DFT results

[SG4] BaSr2Mg2In2 [R-3m] (remark: doubtful: it includes the strain energy of another functional's geometry): formation energy = -0.25 eV/atom
[HSE06] Pt4In, (100) film, about 9 Å thick ({310} on the underlying cubic axes), with Ir for the outermost Pt: density of states within about 0.2 eV of the Fermi level = 0.633 states/eV per atom